Computed values

RPBE//r2SCAN+rVV10 gives the reaction O-AlH2(NMe3)* + H2O → O-AlH(OH)(NMe3)* + H2 (co-reactant's ligand exchange; following O-H* + AlH3(NMe3) → O-AlH2(NMe3)* + H2; the grafted Al is bonded to one O of the surface) on OH-terminated α-cristobalite SiO$_{2}$(101) with 4.9 OH nm⁻² as single silanols (1.63 nm² surface cell) (remark: not checked against measurements) a binding energy of the reactant to the surface (negative if bound) of -0.40 eV, a ΔE from infinitely separated reactants to infinitely separated products of -1.20 eV, an energy of reaction with all products still adsorbed, relative to the isolated reactants of -1.16 eV and a desorption energy E$_{des}$ of the gaseous product of -0.04 eV.
RPBE//r2SCAN+rVV10 predicts that the etch step (*Ge)2(*GeH)Ge• + PF5(g) → (*Ge)2(*GeH)GeF + PF4(g) (the dangling bond taking F from PF5) on Ge(100)-(2×1), with one H on each dimer atom (1.28 nm² cell) (remark: not checked against measurements; a state is metallic, and so sensitive to the k-mesh) has an adsorption energy ΔE$_{ads}$ of the unreacted species (more negative = more strongly bound) of -0.05 eV.
r2SCAN+rVV10 gives the etch step (*N)SiF3 + CHF3(g) → *N(CHF2) + SiF4(g) (CHF3 breaking the last Si-N back bond; once the site has reacted with 2 HF) on β-Si3N4(0001) with 6.0 NH2 and 6.0 NH per nm² (1.50 nm² cell) (remark: not checked against measurements) an adsorption energy ΔE$_{ads}$ of the unreacted species (more negative = more strongly bound) of -0.45 eV, a relative energy of the separated products (separated reactants = 0) of -0.42 eV, a rxn energy (sep. reactants → sep. products, best site found) of -0.61 eV and a reaction energy ΔE$_{r}$ (free reactants to adsorbed products, desorption excluded) of -0.84 eV.
HSE06-D3(BJ)//r2SCAN+rVV10 gives the etch step (*Si)2(*SiCl)SiCl + CF3(g) → (*Si)(*SiCl)SiCl(CF3) + *Si• (CF3• breaking the Si-Si back bond) on silicon (100) surface in the 2×1 reconstruction with one chlorine atom at each end of every dimer (1.18 nm² supercell) (remark: not checked against measurements) an adsorption energy ΔE$_{ads}$ of the unreacted species (more negative = more strongly bound) of -0.10 eV and a ΔE (separated reactants → product) of 0.12 eV.